Simulation summary

reaction 1/2 [RuCl2(CO)3]2(g) + 3 [Al(CH3)2Cl]2(g) → RuAl2(s) + 4 Al(CH3)Cl2(g) + 3 CO(g) + 8 CH3(g); rev-vdW-DF2 (remark: this method missed its lab check, putting depositions too far uphill); E$_{elec}$(products) − E$_{elec}$(reactants): 17.64 eV; ΔG$_{rxn}$ (200 °C, each gas at 1 bar): 8.36 eV; ΔG$_{rxn}$ (300 °C, each gas at 1 bar): 6.67 eV; ΔG$_{rxn}$ (400 °C, each gas at 1 bar): 4.99 eV
reaction 1/2 [Cu(Me-amd)]2(g) → Cu(s) + 1/2 HMe-amd(g) + 1/2 CH3NC(CH3)NCH2(g), HMe-amd: N,N'-dimethylacetamidine, Me-amd: N,N'-dimethylacetamidinate; RPBE//rev-vdW-DF2 (remark: this method missed its lab check, putting depositions too far uphill); E$_{elec}$(products) − E$_{elec}$(reactants): 0.04 eV; ΔG$_{rxn}$ (200 °C, each gas at 1 bar): -0.48 eV; ΔG$_{rxn}$ (300 °C, each gas at 1 bar): -0.57 eV; ΔG$_{rxn}$ (400 °C, each gas at 1 bar): -0.67 eV
the reaction 7 [Al(CH3)2Cl]2(g) + ZrF4(g) → ZrAl3(s) + 7 Al(CH3)Cl2(g) + 4 AlF(g) + 21 CH3(g); optB88-vdW//rev-vdW-DF2 (remark: this method missed its lab check, putting depositions too far uphill); E$_{elec}$(products) − E$_{elec}$(reactants): 52.60 eV; ΔG$_{rxn}$ (200 °C, each gas at 1 bar): 33.16 eV; ΔG$_{rxn}$ (300 °C, each gas at 1 bar): 29.63 eV; ΔG$_{rxn}$ (400 °C, each gas at 1 bar): 26.14 eV
reaction Ti(N(CH3)2)3Cp(g) + SiCl4(g) → TiSi(s) + 4 C2H4(g) + 3 HCN(g) + 4 HCl(g); RPBE//rev-vdW-DF2 (remark: this method missed its lab check, putting depositions too far uphill); E$_{elec}$(products) − E$_{elec}$(reactants): 8.74 eV; ΔG$_{rxn}$ (200 °C, each gas at 1 bar): 1.22 eV; ΔG$_{rxn}$ (300 °C, each gas at 1 bar): -0.15 eV; ΔG$_{rxn}$ (400 °C, each gas at 1 bar): -1.52 eV
reaction W((CH3)3CN)2(N(CH3)2)2(g) + 24 N2O(g) → W(s) + 12 CO2(g) + 15 H2(g) + 26 N2(g); RPBE//rev-vdW-DF2 (remark: this method missed its lab check, putting depositions too far uphill); E$_{elec}$(products) − E$_{elec}$(reactants): -51.29 eV; ΔG$_{rxn}$ (200 °C, each gas at 1 bar): -73.44 eV; ΔG$_{rxn}$ (300 °C, each gas at 1 bar): -77.20 eV; ΔG$_{rxn}$ (400 °C, each gas at 1 bar): -81.05 eV
the reaction 3 HfF4(g) + 4 NH3(g) → Hf3N4(s) + 12 HF(g); RPBE//rev-vdW-DF2 (remark: this method missed its lab check, putting depositions too far uphill); E$_{elec}$(products) − E$_{elec}$(reactants): 13.44 eV; ΔG$_{rxn}$ (200 °C, each gas at 1 bar): 10.55 eV; ΔG$_{rxn}$ (300 °C, each gas at 1 bar): 10.03 eV; ΔG$_{rxn}$ (400 °C, each gas at 1 bar): 9.50 eV
reaction Sc(Me-amd)Cp2(g) + 2 SiHCl3(g) → ScSi(s) + SiCl4(g) + 5/2 CpH(g) + 1/4 C2H2(g) + HCN(g) + 5/4 H2(g) + 1/2 N2(g) + 2 HCl(g), Me-amd: N,N'-dimethylacetamidinate; rev-vdW-DF2 (remark: this method missed its lab check, putting depositions too far uphill); E$_{elec}$(products) − E$_{elec}$(reactants): 7.48 eV; ΔG$_{rxn}$ (200 °C, each gas at 1 bar): 3.31 eV; ΔG$_{rxn}$ (300 °C, each gas at 1 bar): 2.57 eV; ΔG$_{rxn}$ (400 °C, each gas at 1 bar): 1.83 eV
the reaction 2 Ni(iPr-dad)2(g) + 5 Al(CH3)2Cl(g) → Ni2Al3(s) + 3/2 AlCl3(g) + 1/2 AlCl(g) + 17 C2H2(g) + 8 HCN(g) + 26 H2(g), iPr-dad: 1,4-diisopropyl-1,4-diazabutadiene; optB88-vdW//rev-vdW-DF2 (remark: this method missed its lab check, putting depositions too far uphill); E$_{elec}$(products) − E$_{elec}$(reactants): 61.57 eV; ΔG$_{rxn}$ (200 °C, each gas at 1 bar): 23.82 eV; ΔG$_{rxn}$ (300 °C, each gas at 1 bar): 17.45 eV; ΔG$_{rxn}$ (400 °C, each gas at 1 bar): 11.02 eV
the reaction Ir(CH2CHCHCH2)Cp(g) + 2/11 (CH3)3CNH2(g) → Ir(s) + CpH(g) + 25/22 CH2CHCHCH2(g) + 2/11 HCN(g); r2SCAN+rVV10//rev-vdW-DF2 (remark: this method missed its lab check, putting depositions too far uphill); E$_{elec}$(products) − E$_{elec}$(reactants): 0.31 eV; ΔG$_{rxn}$ (200 °C, each gas at 1 bar): -0.79 eV; ΔG$_{rxn}$ (300 °C, each gas at 1 bar): -1.00 eV; ΔG$_{rxn}$ (400 °C, each gas at 1 bar): -1.21 eV
net deposition reaction ZrI$_4$ (g) + 4⁄3 Si$_3$H$_8$ (g) -> ZrSi$_2$ (s) + 2 SiI$_2$ (g) + 16⁄3 H$_2$ (g); rev-vdW-DF2 (remark: this method missed its lab check, putting depositions too far uphill); E$_{elec}$(products) − E$_{elec}$(reactants): 2.25 eV; ΔG$_{rxn}$ (200 °C, each gas at 1 bar): -0.67 eV; ΔG$_{rxn}$ (300 °C, each gas at 1 bar): -1.21 eV; ΔG$_{rxn}$ (400 °C, each gas at 1 bar): -1.76 eV
the reaction MoCl5(g) + 3/2 Si3H8(g) → MoSi2(s) + 5/2 SiCl2(g) + 6 H2(g); RPBE//rev-vdW-DF2 (remark: this method missed its lab check, putting depositions too far uphill); E$_{elec}$(products) − E$_{elec}$(reactants): -1.42 eV; ΔG$_{rxn}$ (200 °C, each gas at 1 bar): -4.96 eV; ΔG$_{rxn}$ (300 °C, each gas at 1 bar): -5.61 eV; ΔG$_{rxn}$ (400 °C, each gas at 1 bar): -6.28 eV
the reaction Ti(N(CH3)2)4(g) + 6 SiH2I2(g) → TiSi2(s) + 4 SiHI3(g) + 4 CH3NCH2(g) + 6 H2(g); optB88-vdW//rev-vdW-DF2 (remark: this method missed its lab check, putting depositions too far uphill); E$_{elec}$(products) − E$_{elec}$(reactants): 4.98 eV; ΔG$_{rxn}$ (200 °C, each gas at 1 bar): 0.13 eV; ΔG$_{rxn}$ (300 °C, each gas at 1 bar): -0.72 eV; ΔG$_{rxn}$ (400 °C, each gas at 1 bar): -1.58 eV
reaction Mo(N(CH3)2)4(g) + 4 N2H4(g) → Mo(s) + 8 HCN(g) + 16 H2(g) + 2 N2(g); RPBE//rev-vdW-DF2 (remark: this method missed its lab check, putting depositions too far uphill); E$_{elec}$(products) − E$_{elec}$(reactants): 9.84 eV; ΔG$_{rxn}$ (200 °C, each gas at 1 bar): -7.66 eV; ΔG$_{rxn}$ (300 °C, each gas at 1 bar): -10.47 eV; ΔG$_{rxn}$ (400 °C, each gas at 1 bar): -13.32 eV
reaction Ru(hfac)2(CO)2(g) + 6 NH3(g) → Ru(s) + 6 HCN(g) + 6 CO(g) + H2(g) + 12 HF(g), hfac: hexafluoroacetylacetonate; rev-vdW-DF2 (remark: this method missed its lab check, putting depositions too far uphill); E$_{elec}$(products) − E$_{elec}$(reactants): 12.69 eV; ΔG$_{rxn}$ (200 °C, each gas at 1 bar): -2.40 eV; ΔG$_{rxn}$ (300 °C, each gas at 1 bar): -5.20 eV; ΔG$_{rxn}$ (400 °C, each gas at 1 bar): -8.00 eV
reaction PtF$_6$(g) + 3/2 Si$_2$H$_6$(g) → Pt(s) + 3 SiF$_2$(g) + 9/2 H$_2$(g); r2SCAN+rVV10//rev-vdW-DF2 (remark: this method missed its lab check, putting depositions too far uphill); E$_{elec}$(products) − E$_{elec}$(reactants): -11.53 eV; ΔG$_{rxn}$ (200 °C, each gas at 1 bar): -14.94 eV; ΔG$_{rxn}$ (300 °C, each gas at 1 bar): -15.58 eV; ΔG$_{rxn}$ (400 °C, each gas at 1 bar): -16.23 eV
the reaction Ni(EtCp)2(g) + 1/3 Si3H8(g) → NiSi(s) + 2 cyclo[C(CHCH3)CHCHCHCH](g) + 7/3 H2(g); r2SCAN+rVV10//rev-vdW-DF2 (remark: this method missed its lab check, putting depositions too far uphill); E$_{elec}$(products) − E$_{elec}$(reactants): 0.85 eV; ΔG$_{rxn}$ (200 °C, each gas at 1 bar): -1.32 eV; ΔG$_{rxn}$ (300 °C, each gas at 1 bar): -1.70 eV; ΔG$_{rxn}$ (400 °C, each gas at 1 bar): -2.08 eV
reaction Co(Me-amd)2(g) + 8/3 O3(g) → Co(s) + 4 CO2(g) + 4 HCN(g) + 7 H2(g), Me-amd: N,N'-dimethylacetamidinate; optB88-vdW//rev-vdW-DF2 (remark: this method missed its lab check, putting depositions too far uphill); E$_{elec}$(products) − E$_{elec}$(reactants): -13.21 eV; ΔG$_{rxn}$ (200 °C, each gas at 1 bar): -21.82 eV; ΔG$_{rxn}$ (300 °C, each gas at 1 bar): -23.29 eV; ΔG$_{rxn}$ (400 °C, each gas at 1 bar): -24.76 eV
reaction 11/8 Mo5Si3(s) + MoO2Cl2(g) → 21/8 Mo3Si(s) + SiO2(s) + 1/2 SiCl4(g); RPBE//rev-vdW-DF2 (remark: this method missed its lab check, putting depositions too far uphill); E$_{elec}$(products) − E$_{elec}$(reactants): -2.76 eV; ΔG$_{rxn}$ (200 °C, each gas at 1 bar): -2.00 eV; ΔG$_{rxn}$ (300 °C, each gas at 1 bar): -1.85 eV; ΔG$_{rxn}$ (400 °C, each gas at 1 bar): -1.71 eV
reaction Rh(hfac)(CO)2(g) + 17/2 H2(g) → Rh(s) + 4 CO(g) + 3 CH4(g) + 6 HF(g), hfac: hexafluoroacetylacetonate; optB88-vdW//rev-vdW-DF2 (remark: this method missed its lab check, putting depositions too far uphill); E$_{elec}$(products) − E$_{elec}$(reactants): -3.05 eV; ΔG$_{rxn}$ (200 °C, each gas at 1 bar): -5.51 eV; ΔG$_{rxn}$ (300 °C, each gas at 1 bar): -6.21 eV; ΔG$_{rxn}$ (400 °C, each gas at 1 bar): -6.88 eV
the reaction 3 Al(CH3CH(CH2)CH3)3(g) + Ni(CH2CHCH2)Cp(g) → NiAl(s) + Al(CH3CH(CH2)CH3)2Cp(g) + Al(CH3CH(CH2)CH3)2(CH2CHCH2)(g) + 5 CH3C(CH2)CH3(g) + 5/2 H2(g); optB88-vdW//rev-vdW-DF2 (remark: this method missed its lab check, putting depositions too far uphill); E$_{elec}$(products) − E$_{elec}$(reactants): 1.40 eV; ΔG$_{rxn}$ (200 °C, each gas at 1 bar): -3.19 eV; ΔG$_{rxn}$ (300 °C, each gas at 1 bar): -4.00 eV; ΔG$_{rxn}$ (400 °C, each gas at 1 bar): -4.82 eV
reaction Ru(Me-amd)2(CO)2(g) + AlH(CH3)2(g) → RuAl(s) + 3 C2H4(g) + 4 HCN(g) + 2 CO(g) + 9/2 H2(g), Me-amd: N,N'-dimethylacetamidinate; r2SCAN+rVV10//rev-vdW-DF2 (remark: this method missed its lab check, putting depositions too far uphill); E$_{elec}$(products) − E$_{elec}$(reactants): 10.05 eV; ΔG$_{rxn}$ (200 °C, each gas at 1 bar): 1.20 eV; ΔG$_{rxn}$ (300 °C, each gas at 1 bar): -0.36 eV; ΔG$_{rxn}$ (400 °C, each gas at 1 bar): -1.92 eV
reaction Co(acac)3(g) + 2 SiH3CH3(g) → CoSi2(s) + 11/5 CH2CCCCH2(g) + 6 CO(g) + 121/10 H2(g), acac: acetylacetonate; RPBE//rev-vdW-DF2 (remark: this method missed its lab check, putting depositions too far uphill); E$_{elec}$(products) − E$_{elec}$(reactants): 15.97 eV; ΔG$_{rxn}$ (200 °C, each gas at 1 bar): 1.76 eV; ΔG$_{rxn}$ (300 °C, each gas at 1 bar): -0.65 eV; ΔG$_{rxn}$ (400 °C, each gas at 1 bar): -3.08 eV
reaction 2 Co(acac)3(g) + 11 Si2Cl6(g) → Co2Si(s) + 21 SiCl2(g) + 9 C2H2(g) + 12 CO(g) + 24 HCl(g), acac: acetylacetonate; RPBE//rev-vdW-DF2 (remark: this method missed its lab check, putting depositions too far uphill); E$_{elec}$(products) − E$_{elec}$(reactants): 76.35 eV; ΔG$_{rxn}$ (200 °C, each gas at 1 bar): 30.57 eV; ΔG$_{rxn}$ (300 °C, each gas at 1 bar): 22.22 eV; ΔG$_{rxn}$ (400 °C, each gas at 1 bar): 13.91 eV
reaction NiCp(NO)(g) + 1/2 (CH3)3CNH2(g) → Ni(s) + 9/4 C2H4(g) + 3/2 HCN(g) + CO(g); rev-vdW-DF2 (remark: this method missed its lab check, putting depositions too far uphill); E$_{elec}$(products) − E$_{elec}$(reactants): 2.38 eV; ΔG$_{rxn}$ (200 °C, each gas at 1 bar): -0.50 eV; ΔG$_{rxn}$ (300 °C, each gas at 1 bar): -1.04 eV; ΔG$_{rxn}$ (400 °C, each gas at 1 bar): -1.57 eV
reaction Hf(N(CH3)2)4(g) + 9/2 (CH3)3CNH2(g) → HfN(s) + CH3C(CH2)CH3(g) + 4 CH3NCH2(g) + 7/2 HCN(g) + 21/2 CH4(g); rev-vdW-DF2 (remark: this method missed its lab check, putting depositions too far uphill); E$_{elec}$(products) − E$_{elec}$(reactants): 6.67 eV; ΔG$_{rxn}$ (200 °C, each gas at 1 bar): -4.20 eV; ΔG$_{rxn}$ (300 °C, each gas at 1 bar): -6.16 eV; ΔG$_{rxn}$ (400 °C, each gas at 1 bar): -8.10 eV